Calculated properties

Within r²SCAN+rVV10, C14H12N6S2 (P-1) is found to have an energy separation ΔE to the next valence band of 0.01 eV.
Within r²SCAN+rVV10, C12H12O7 (P-1) is found to have an energy separation ΔE to the next valence band of 0.07 eV.
Within DFT (r2SCAN), ZnSr2PN (P2_1/m) is found to have an energy separation ΔE to the next valence band of 0.55 eV.
Within r²SCAN+rVV10, C11H16Cl2N2OPdS (P-1) is found to have an energy separation ΔE to the next valence band of 0.03 eV.
Within r²SCAN+rVV10, LaRbSiTe4 (P2_1/m) is found to have an energy separation ΔE to the next valence band of 0.30 eV.
Within r²SCAN+rVV10, ScTl3Sb2S6 (C2/m) is found to have an energy separation ΔE to the next valence band of 0.18 eV.
Within DFT (r2SCAN), RaSi6ON8 (Imm2) is found to have an energy separation ΔE to the next valence band of 0.32 eV.
Within r²SCAN+rVV10, Ba2Br3Cl (Pn-3m) is found to have an energy separation ΔE to the next valence band of 0.00 eV.
AgHfO(PO4) (C2/c) was studied in DFT (r2SCAN), where its energy separation ΔE to the next valence band equals 0.00 eV.
Within DFT (r2SCAN), Ca3AlTi2Si3O14F (P-1) is found to have an energy separation ΔE to the next valence band of 0.01 eV.
Within r²SCAN+rVV10, C6H2PO2F5 (P2_1) is found to have an energy separation ΔE to the next valence band of 0.00 eV.
Within DFT (r2SCAN), Sc2ZnF8 (C2/m) is found to have an energy separation ΔE to the next valence band of 0.37 eV.
TiK2O3 (Cmcm) was studied in DFT (r2SCAN), where its energy separation ΔE to the next valence band equals 0.00 eV.
ZnErCsTe3 (Cmcm) was studied in r²SCAN+rVV10, where its energy separation ΔE to the next valence band equals 0.11 eV.
GaIn2Br3 (Immm) was studied in r²SCAN+rVV10, where its energy separation ΔE to the next valence band equals 0.90 eV.
CdAg2SiTeS3 (Cm) was studied in DFT (r2SCAN), where its energy separation ΔE to the next valence band equals 0.72 eV.